First-principles data

When the etch step *TaO + *Cl → TaOCl(g) (the Ta is an adatom, and takes Cl from the terrace) on Ta(110) at a terrace loading of 4.9 Cl/nm² (1.23 nm² supercell) is calculated with r2SCAN+rVV10 (remark: other bonds change too), the net Bader charge on the reacting Ta atom at the saddle point is 0.58 e and the net Bader charge on the reacting Cl atom at the saddle point is -0.73 e.

When the etch step *Ta + *OH + HF(g) + HF(g) → *Ta-F + HF(g) + H2O(g) (HF turning OH into H2O, with a second HF as the proton's relay) on amorphous Ta2O5 with a surface OH density of 4.7 nm⁻² (at a site with one Ta that starts bonded to O at 1.88, O at 1.89, O at 1.90, O at 1.91 and O at 2.05 Å, 1.27 nm² cell) is calculated with r2SCAN+rVV10 (remark: one patch of a glass that a learned potential made; the surface is metastable, as it has a lower form; charges from the smooth valence density), the q_Bader(reacting Ta) at the TS is 2.93 e and the q_Bader(reacting O) at the TS is -1.26 e.